1. tetragonal NdMgSn in #139, (1 1 0) surface plane, top layer a half layer of Mg, then NdSn: DFT (r2SCAN) outward displacement of the outermost Mg atoms relative to the slab centre -0.27 Å
2. cubic Ba4TiAs4 in #218, (1 0 0) surface plane, top layer 2 Ba, then 2 As (out of Ba4As2) and Ti, from the bulk band edges: hybrid DFT (HSE06) VBM depth below vacuum 2.67 eV
3. tetragonal Cu2AuPS4 in #121, (0 0 1) surface plane, top layer a half layer of Cu, then 2 S, from the bulk band edges: DFT (r2SCAN) conduction band minimum below the vacuum level 3.72 eV
4. titanite-type CaGe2O5 in C2/c, Al on Ge's site, site 4a at 0 0 0: r²SCAN with HSE06 band edges (remark: further charges may be stable) 300 K emission peak width (FWHM) for capture of a CBM electron by the 0 charge state 0.71 eV